Relaxed structures from a DFT study of the reaction O-H* + O-Mg(EtCp)* → (O)2Mg* + EtCpH (later ligand exchange; following O-H* + Mg(EtCp)2 → O-Mg(EtCp)* + EtCpH; the grafted Mg is bonded to one O and two OH of the surface) on hydroxylated MgO(111), with 13.1 bridging OH per nm²

They can include metastable forms, forms that only their symmetry keeps from distorting, and reference structures, such as a clean host or a free molecule. Many lattices were held, and may come from another functional. Learned potentials proposed many of the starting structures, and made any amorphous part.

A slab (7 C, 32 H, 37 Mg and 48 O atoms), relaxed in r2SCAN+rVV10 with the first 36 atoms held:
124
Lattice="10.2758 0 0 -5.1379 8.8991 0 0 0 25" pbc="T T F"
H 0.854 1.482 6
H 5.992 1.482 6
H 3.423 2.966 6
H 8.561 2.966 6
H 0.854 4.449 6
H 5.992 4.449 6
H -1.714 5.932 6
H 3.423 5.932 6
H 0.854 7.415 6
H 5.992 7.415 6
H -1.715 8.898 6
H 3.424 8.898 6
O 0.855 1.48 6.954
O 5.993 1.48 6.954
O 3.424 2.963 6.954
O 8.562 2.963 6.954
O 0.855 4.446 6.954
O 5.993 4.446 6.954
O -1.714 5.929 6.954
O 3.424 5.929 6.954
O 0.855 7.412 6.954
O 5.993 7.412 6.954
O -1.714 8.896 6.954
O 3.424 8.896 6.954
Mg 2.567 1.48 8.017
Mg 7.705 1.48 8.017
Mg -0.002 2.963 8.017
Mg 5.136 2.963 8.017
Mg 2.567 4.446 8.017
Mg 7.705 4.446 8.017
Mg -0.002 5.93 8.017
Mg 5.136 5.93 8.017
Mg -2.57 7.413 8.017
Mg 2.567 7.413 8.017
Mg -0.002 8.896 8.017
Mg 5.136 8.896 8.017
O 6.847 0.001 9.233
O 4.28 1.479 9.235
O 9.417 1.479 9.234
O 1.711 2.96 9.23
O 6.85 2.963 9.236
O -0.858 4.447 9.233
O 4.281 4.445 9.229
O 1.711 5.932 9.232
O 6.852 5.928 9.23
O -0.857 7.413 9.234
O 4.277 7.414 9.232
O -3.428 8.895 9.234
Mg 3.423 0.002 10.444
Mg 0.862 1.479 10.439
Mg 5.986 1.49 10.444
Mg 8.557 2.966 10.443
Mg 0.856 4.44 10.437
Mg -1.717 5.924 10.439
Mg 3.427 5.923 10.441
Mg 0.856 7.413 10.434
Mg 5.996 7.408 10.439
Mg 3.422 8.894 10.434
Mg 3.43 2.969 10.456
Mg 5.984 4.443 10.457
O -0.003 2.959 11.644
O 2.56 4.438 11.629
O 5.146 5.931 11.628
O -2.567 7.411 11.647
O 2.569 1.475 11.658
O 7.711 1.481 11.662
O 5.137 2.963 11.662
O 7.708 4.443 11.66
O 0.005 5.93 11.654
O 2.55 7.442 11.653
O -0.006 8.893 11.658
O 5.13 8.889 11.657
Mg 6.833 0.021 12.827
Mg -0.841 1.466 12.822
Mg 1.736 5.888 12.843
Mg -0.853 7.393 12.826
Mg 4.299 7.371 12.846
Mg 4.277 1.501 12.893
Mg 1.713 2.958 12.872
Mg 6.83 2.976 12.894
Mg -0.859 4.424 12.875
Mg 4.235 4.525 12.949
Mg -3.422 5.926 12.871
Mg -3.408 8.886 12.882
O 0.841 1.459 13.912
O 6.001 1.466 13.93
O 8.562 2.895 13.941
O 3.412 2.966 13.941
O 0.84 4.43 13.921
O 5.998 4.46 13.941
O -1.685 5.926 13.92
O 3.378 6.009 13.949
O -4.265 7.414 13.921
O -1.66 8.864 13.941
O 0.926 7.43 14.051
O 3.36 8.837 14.08
H 8.547 0.642 14.735
H 0.325 7.683 14.76
H 3.292 0.028 14.877
H 0.844 1.531 14.865
H 5.993 1.457 14.886
H -1.65 3.102 14.872
H 3.385 3.117 14.884
H 5.874 4.536 14.886
H 0.984 4.55 14.859
H -1.743 5.952 14.874
H 5.84 7.291 14.854
Mg 2.656 7.229 15.196
H 0.504 0.095 16.269
H 8.688 1.52 16.602
H 6.154 0.304 17.109
C 0.269 0.605 17.21
H 0.801 1.562 17.229
H 0.3 6.608 17.187
C 1.313 6.991 17.223
C 1.692 8.356 17.167
C 3.102 8.436 17.284
C 9.042 0.805 17.362
H 2.542 5.14 17.43
C 2.486 6.219 17.357
C 3.592 7.109 17.39
H 4.629 6.822 17.508
H -4.471 8.894 18.025
H 8.847 1.302 18.322

A slab (7 C, 32 H, 37 Mg and 48 O atoms), relaxed in r2SCAN+rVV10 with the first 36 atoms held:
124
Lattice="10.2758 0 0 -5.1379 8.8991 0 0 0 25" pbc="T T F"
H 0.854 1.482 6
H 5.992 1.482 6
H 3.423 2.966 6
H 8.561 2.966 6
H 0.854 4.449 6
H 5.992 4.449 6
H -1.714 5.932 6
H 3.423 5.932 6
H 0.854 7.415 6
H 5.992 7.415 6
H -1.715 8.898 6
H 3.424 8.898 6
O 0.855 1.48 6.954
O 5.993 1.48 6.954
O 3.424 2.963 6.954
O 8.562 2.963 6.954
O 0.855 4.446 6.954
O 5.993 4.446 6.954
O -1.714 5.929 6.954
O 3.424 5.929 6.954
O 0.855 7.412 6.954
O 5.993 7.412 6.954
O -1.714 8.896 6.954
O 3.424 8.896 6.954
Mg 2.567 1.48 8.017
Mg 7.705 1.48 8.017
Mg -0.002 2.963 8.017
Mg 5.136 2.963 8.017
Mg 2.567 4.446 8.017
Mg 7.705 4.446 8.017
Mg -0.002 5.93 8.017
Mg 5.136 5.93 8.017
Mg -2.57 7.413 8.017
Mg 2.567 7.413 8.017
Mg -0.002 8.896 8.017
Mg 5.136 8.896 8.017
O 6.846 -0.001 9.23
O 4.28 1.481 9.234
O 9.417 1.479 9.234
O 1.708 2.961 9.229
O 6.849 2.964 9.235
O -0.859 4.446 9.236
O 4.282 4.448 9.232
O -3.422 5.93 9.233
O 1.709 5.93 9.229
O -0.859 7.413 9.236
O 4.282 7.411 9.232
O -3.427 8.895 9.234
Mg 0.851 1.486 10.438
Mg 5.989 1.474 10.441
Mg -1.711 2.965 10.443
Mg 3.418 2.962 10.438
Mg 5.992 4.447 10.435
Mg -1.703 5.93 10.444
Mg 3.416 5.929 10.441
Mg 5.993 7.41 10.434
Mg -1.709 8.894 10.443
Mg 3.417 8.897 10.439
Mg 0.856 4.456 10.455
Mg 0.856 7.405 10.457
O 2.563 1.478 11.644
O 7.7 1.483 11.649
O 2.563 4.437 11.628
O 2.563 7.424 11.629
O -0.007 2.962 11.658
O 5.134 2.971 11.657
O 7.703 4.44 11.66
O -0.002 5.93 11.662
O 5.17 5.929 11.653
O -2.572 7.416 11.661
O -0.006 8.898 11.661
O 5.134 8.889 11.656
Mg 1.689 0.006 12.821
Mg 6.828 2.959 12.828
Mg 4.231 4.45 12.847
Mg -3.4 5.925 12.829
Mg 4.233 7.411 12.841
Mg 6.844 0 12.877
Mg 4.26 1.469 12.878
Mg 9.399 1.493 12.879
Mg 1.705 2.964 12.869
Mg -0.838 4.455 12.888
Mg 1.799 5.933 12.948
Mg -0.839 7.404 12.895
O 8.557 0.016 13.922
O 0.838 1.46 13.915
O 5.975 1.507 13.924
O 3.414 2.944 13.921
O 8.505 2.998 13.94
O 0.861 4.438 13.94
O -1.731 5.928 13.929
O 3.513 5.935 13.943
O 0.86 7.425 13.943
O -1.776 8.867 13.935
O 5.965 4.525 14.07
O 5.979 7.332 14.073
H -3.685 7.702 14.719
H 6.477 4.108 14.769
H 3.496 0.096 14.874
H 0.916 1.515 14.866
H 6.018 1.454 14.878
H -1.627 2.853 14.875
H 3.447 3.121 14.86
H 1.014 4.498 14.882
H -1.718 5.863 14.883
H 0.995 7.364 14.888
H 3.458 8.721 14.858
Mg 4.92 5.943 15.2
H -1.838 7.472 16.378
H -3.943 8.897 16.433
H -2.962 5.355 17.194
C 6.273 5.655 17.219
H 3.522 0.075 17.29
H 5.204 3.693 17.314
C 5.159 4.776 17.289
C 4.379 6.924 17.335
C 5.794 6.988 17.26
C -2.158 8.023 17.27
C -3.665 8.25 17.281
H 2.975 5.194 17.434
C 3.99 5.563 17.368
H 3.712 7.776 17.412
H -1.843 7.444 18.142
H -3.928 8.83 18.175

A slab (7 C, 32 H, 37 Mg and 48 O atoms), relaxed in r2SCAN+rVV10 with the first 36 atoms held:
124
Lattice="10.2758 0 0 -5.1379 8.8991 0 0 0 25" pbc="T T F"
H 0.854 1.482 6
H 5.992 1.482 6
H 3.423 2.966 6
H 8.561 2.966 6
H 0.854 4.449 6
H 5.992 4.449 6
H -1.714 5.932 6
H 3.423 5.932 6
H 0.854 7.415 6
H 5.992 7.415 6
H -1.715 8.898 6
H 3.424 8.898 6
O 0.855 1.48 6.954
O 5.993 1.48 6.954
O 3.424 2.963 6.954
O 8.562 2.963 6.954
O 0.855 4.446 6.954
O 5.993 4.446 6.954
O -1.714 5.929 6.954
O 3.424 5.929 6.954
O 0.855 7.412 6.954
O 5.993 7.412 6.954
O -1.714 8.896 6.954
O 3.424 8.896 6.954
Mg 2.567 1.48 8.017
Mg 7.705 1.48 8.017
Mg -0.002 2.963 8.017
Mg 5.136 2.963 8.017
Mg 2.567 4.446 8.017
Mg 7.705 4.446 8.017
Mg -0.002 5.93 8.017
Mg 5.136 5.93 8.017
Mg -2.57 7.413 8.017
Mg 2.567 7.413 8.017
Mg -0.002 8.896 8.017
Mg 5.136 8.896 8.017
O 6.849 0 9.23
O 4.279 1.481 9.234
O 9.418 1.481 9.236
O 1.708 2.959 9.233
O 6.848 2.963 9.234
O -0.857 4.446 9.235
O 4.277 4.445 9.232
O -3.424 5.931 9.23
O 1.711 5.927 9.232
O -0.857 7.412 9.234
O 4.281 7.414 9.229
O -3.426 8.896 9.235
Mg 0.849 1.469 10.444
Mg 5.998 1.48 10.439
Mg 3.422 2.964 10.435
Mg 8.561 2.958 10.443
Mg 0.856 4.446 10.436
Mg 5.997 4.45 10.438
Mg -1.717 5.934 10.44
Mg 3.427 5.935 10.441
Mg 0.856 7.418 10.439
Mg -1.718 8.893 10.443
Mg 5.984 7.415 10.456
Mg 3.43 8.889 10.456
O 5.134 0.003 11.644
O -2.566 4.446 11.647
O 5.147 5.927 11.628
O 2.561 7.42 11.628
O 2.571 1.477 11.661
O 7.706 1.484 11.659
O -0.005 2.966 11.66
O 5.131 2.968 11.655
O 2.55 4.417 11.656
O 0.005 5.928 11.658
O -2.568 7.416 11.66
O 5.137 8.895 11.662
Mg 4.294 1.494 12.825
Mg 1.695 2.936 12.829
Mg -0.851 4.464 12.828
Mg 4.303 4.489 12.842
Mg 1.739 5.971 12.85
Mg 6.85 0.005 12.869
Mg 9.416 1.457 12.891
Mg 6.868 2.972 12.879
Mg -3.422 5.932 12.869
Mg 4.236 7.336 12.948
Mg -0.86 7.434 12.877
Mg -3.445 8.882 12.895
O 3.425 0.06 13.943
O 0.862 1.493 13.932
O 5.979 1.505 13.922
O -1.659 2.994 13.939
O 6.014 4.443 13.922
O -1.685 5.929 13.922
O 3.383 5.852 13.949
O 0.843 7.432 13.909
O 5.999 7.398 13.941
O 3.41 8.895 13.94
O 3.369 3.016 14.059
O 0.937 4.429 14.064
H 3.437 2.353 14.755
H 0.325 4.198 14.771
H 5.986 1.442 14.875
H 0.86 1.495 14.888
H 8.444 2.929 14.877
H 5.834 4.505 14.859
H -1.806 5.898 14.869
H 5.868 7.3 14.883
H 0.968 7.372 14.854
H 3.398 8.748 14.885
H -1.663 8.757 14.877
Mg 2.684 4.616 15.191
H -0.294 6.564 16.296
H 1.999 7.588 16.724
H 2.111 2.197 17.156
C 2.343 3.255 17.195
H 0.321 4.197 17.235
C 1.399 4.313 17.24
H 4.573 3.285 17.289
C 3.634 3.826 17.274
C 2.102 5.542 17.341
C 0.001 6.972 17.27
H -0.37 7.999 17.335
C 3.485 5.231 17.361
H 4.288 5.955 17.434
C 1.515 6.92 17.454
H -0.506 6.386 18.041
H 1.764 7.344 18.436

A slab (7 C, 32 H, 37 Mg and 48 O atoms), relaxed in r2SCAN+rVV10 with the first 36 atoms held:
124
Lattice="10.2758 0 0 -5.1379 8.8991 0 0 0 25" pbc="T T F"
H 0.854 1.482 6
H 5.992 1.482 6
H 3.423 2.966 6
H 8.561 2.966 6
H 0.854 4.449 6
H 5.992 4.449 6
H -1.714 5.932 6
H 3.423 5.932 6
H 0.854 7.415 6
H 5.992 7.415 6
H -1.714 8.898 6
H 3.424 8.898 6
O 0.855 1.48 6.954
O 5.993 1.48 6.954
O 3.424 2.963 6.954
O 8.562 2.963 6.954
O 0.855 4.446 6.954
O 5.993 4.446 6.954
O -1.714 5.929 6.954
O 3.424 5.929 6.954
O 0.855 7.412 6.954
O 5.993 7.412 6.954
O -1.714 8.896 6.954
O 3.424 8.896 6.954
Mg 2.567 1.48 8.016
Mg 7.705 1.48 8.016
Mg -0.002 2.963 8.016
Mg 5.136 2.963 8.016
Mg 2.567 4.446 8.016
Mg 7.705 4.446 8.016
Mg -0.002 5.93 8.016
Mg 5.136 5.93 8.016
Mg -2.57 7.413 8.016
Mg 2.567 7.413 8.016
Mg -0.002 8.896 8.016
Mg 5.136 8.896 8.016
O 6.848 -0.001 9.231
O 4.279 1.481 9.234
O 9.416 1.48 9.234
O 1.709 2.959 9.232
O 6.848 2.963 9.234
O -0.858 4.446 9.233
O 4.278 4.445 9.233
O -3.425 5.931 9.231
O 1.711 5.927 9.232
O -0.857 7.413 9.233
O 4.28 7.413 9.23
O -3.426 8.895 9.234
Mg 0.847 1.468 10.44
Mg 5.999 1.48 10.44
Mg 3.422 2.964 10.433
Mg 8.559 2.957 10.441
Mg 0.856 4.446 10.432
Mg 5.996 4.451 10.439
Mg -1.718 5.935 10.438
Mg 3.427 5.935 10.443
Mg 0.857 7.418 10.439
Mg -1.718 8.892 10.441
Mg 5.983 7.415 10.457
Mg 3.43 8.888 10.457
O 5.135 0.001 11.648
O -2.567 4.447 11.647
O 5.145 5.928 11.635
O 2.561 7.419 11.635
O 2.572 1.477 11.656
O 7.704 1.484 11.659
O -0.007 2.964 11.652
O 5.13 2.969 11.657
O 2.55 4.417 11.654
O 0.005 5.928 11.653
O -2.565 7.414 11.657
O 5.136 8.896 11.659
Mg 4.294 1.495 12.824
Mg 1.691 2.933 12.818
Mg -0.853 4.463 12.82
Mg 4.3 4.487 12.848
Mg 1.735 5.969 12.846
Mg 6.849 0.003 12.878
Mg 9.415 1.457 12.887
Mg 6.866 2.972 12.88
Mg -3.421 5.932 12.874
Mg -0.859 7.433 12.876
Mg -3.444 8.883 12.885
Mg 4.234 7.332 12.959
O 3.422 0.061 13.939
O 0.861 1.49 13.926
O 5.976 1.506 13.922
O -1.661 2.993 13.936
O 6.01 4.442 13.922
O -1.684 5.929 13.921
O -4.272 7.402 13.936
O 0.839 7.426 13.923
O 3.41 8.897 13.94
O 0.921 4.423 14.037
O 3.374 5.844 13.965
O 3.36 3.01 14.059
H 3.408 2.335 14.744
H 0.324 4.186 14.754
H 5.984 1.45 14.876
H 0.861 1.503 14.882
H 8.446 2.936 14.876
H 5.845 4.521 14.861
H -1.736 5.901 14.875
H 0.984 7.314 14.862
H 5.952 7.362 14.89
H -1.668 8.771 14.876
H 3.414 8.791 14.89
Mg 2.642 4.594 15.184
H 4.272 7.16 15.996
H 0.7 2.787 16.996
C 4.182 7.459 17.047
C 1.487 3.524 17.108
H 2.028 7.573 17.083
H 4.301 8.544 17.134
H 3.334 2.279 17.224
C 2.868 3.258 17.225
C 1.307 4.928 17.201
H 0.36 5.456 17.172
C 3.541 4.496 17.385
C 2.573 5.536 17.381
H 4.607 4.62 17.533
C 2.827 7.002 17.578
H 5.001 6.998 17.608
H 2.748 7.253 18.645

A slab (7 C, 32 H, 37 Mg and 48 O atoms), relaxed in r2SCAN+rVV10 with the first 36 atoms held:
124
Lattice="10.2758 0 0 -5.1379 8.8991 0 0 0 25" pbc="T T F"
H 0.854 1.482 6
H 5.992 1.482 6
H 3.423 2.966 6
H 8.561 2.966 6
H 0.854 4.449 6
H 5.992 4.449 6
H -1.714 5.932 6
H 3.423 5.932 6
H 0.854 7.415 6
H 5.992 7.415 6
H -1.714 8.898 6
H 3.424 8.898 6
O 0.855 1.48 6.954
O 5.993 1.48 6.954
O 3.424 2.963 6.954
O 8.562 2.963 6.954
O 0.855 4.446 6.954
O 5.993 4.446 6.954
O -1.714 5.929 6.954
O 3.424 5.929 6.954
O 0.855 7.412 6.954
O 5.993 7.412 6.954
O -1.714 8.896 6.954
O 3.424 8.896 6.954
Mg 2.567 1.48 8.016
Mg 7.705 1.48 8.016
Mg -0.002 2.963 8.016
Mg 5.136 2.963 8.016
Mg 2.567 4.446 8.016
Mg 7.705 4.446 8.016
Mg -0.002 5.93 8.016
Mg 5.136 5.93 8.016
Mg -2.57 7.413 8.016
Mg 2.567 7.413 8.016
Mg -0.002 8.896 8.016
Mg 5.136 8.896 8.016
O 6.849 -0.001 9.232
O 4.279 1.48 9.234
O 9.417 1.48 9.237
O 1.708 2.959 9.233
O 6.848 2.964 9.235
O -0.857 4.446 9.235
O 4.278 4.446 9.234
O -3.425 5.931 9.233
O 1.711 5.928 9.234
O -0.858 7.412 9.235
O 4.28 7.413 9.232
O -3.427 8.895 9.237
Mg 0.847 1.467 10.445
Mg 5.998 1.479 10.441
Mg 3.423 2.964 10.436
Mg 8.56 2.958 10.443
Mg 0.855 4.446 10.435
Mg 5.996 4.451 10.441
Mg -1.718 5.935 10.44
Mg 3.427 5.935 10.445
Mg 0.856 7.418 10.441
Mg -1.719 8.892 10.445
Mg 5.983 7.414 10.46
Mg 3.43 8.889 10.459
O 5.134 0.001 11.649
O -2.565 4.448 11.647
O 5.145 5.927 11.637
O 2.56 7.421 11.636
O 2.571 1.477 11.659
O 7.704 1.484 11.661
O -0.008 2.965 11.658
O 5.13 2.968 11.657
O 2.55 4.418 11.655
O 0.005 5.928 11.658
O -2.568 7.414 11.664
O 5.134 8.895 11.667
Mg 4.293 1.496 12.829
Mg 1.693 2.936 12.821
Mg -0.854 4.466 12.825
Mg 1.735 5.969 12.847
Mg 6.849 0.002 12.876
Mg 9.415 1.457 12.894
Mg 6.868 2.97 12.875
Mg 4.3 4.489 12.854
Mg -3.421 5.932 12.878
Mg -0.86 7.434 12.882
Mg -3.447 8.882 12.896
Mg 4.232 7.333 12.962
O 3.422 0.061 13.943
O 0.863 1.494 13.932
O 5.979 1.505 13.925
O -1.66 2.995 13.942
O 6.014 4.438 13.914
O -1.685 5.929 13.927
O 0.84 7.429 13.924
O 5.998 7.401 13.948
O 3.41 8.897 13.947
O 3.371 5.846 13.964
O 3.365 3.014 14.055
O 0.921 4.42 14.053
H 0.317 4.136 14.748
H 3.399 2.35 14.752
H 5.992 1.421 14.877
H 0.865 1.506 14.889
H 8.419 2.941 14.877
H 5.905 4.489 14.862
H -1.736 5.901 14.881
H 0.983 7.316 14.863
H 5.89 7.333 14.895
H -1.669 8.774 14.88
H 3.392 8.778 14.895
Mg 2.643 4.604 15.188
H 5.411 3.058 16.477
H 5.874 5.561 16.599
H 2.745 1.975 17.029
C 2.616 3.05 17.121
H 0.4 3.284 17.072
C 1.382 3.738 17.147
C 3.665 3.99 17.293
C 1.654 5.114 17.326
C 5.13 3.66 17.356
H 7.094 4.591 17.448
C 6.04 4.881 17.443
C 3.062 5.268 17.422
H 0.919 5.904 17.417
H 3.583 6.205 17.567
H 5.323 3.015 18.223
H 5.844 5.449 18.356
